DFT results

PBEsol run on ordered InTe0.5Se0.5 in #164, nanosheet, 2-layer finished: theoretical smallest direct gap = 0.900 eV
AM05 run on NbSiSb in P4/nmm, (100) surface, 9.1 Å film finished: work function φ = 4.15 eV
r2SCAN run on Hf4N5 in #87, neutral vacancy on the N sublattice (5-fold site), supercell size: 36 atoms, chemical potential limit: N-rich (remark: doubtful) finished: E_f = 3.98 eV
BLYP run on V2Mo13(010) surface in #2, 12.7 Å thick film finished: work function φ = 3.37 eV